We ran r²SCAN on ThBeAs2 (space group P21/c) and found that its magnetization M is 0.00 μB/atom. When CsHgZnF$_{6}$ (space group #131) is calculated with r²SCAN, the magnetization M is 0.00 μB/atom. We ran r²SCAN on LaBeB$_{3}$O$_{7}$ (space group #7) and found that its magnetization M is 0.00 μB/atom. When PdBe$_{3}$Al$_{2}$ (space group #194) is calculated with GGA-PBEsol, the magnetization M is 0.00 μB/atom. When TeS2 (space group P-3m1) is calculated with HSE06+D3, the magnetization M is 0.00 μB/atom. We ran r²SCAN on Sc$_{2}$RuSn (space group #225) and found that its magnetization M is 0.00 μB/atom. We ran r2SCAN+rVV10 on mixed-valence perovskite CsAuCl$_{3}$ and found that its magnetization M is 0.00 μB/atom. When BaPt3Zn2 (space group Cmmm) is calculated with optB86b-vdW, the magnetization M is 0.00 μB/atom.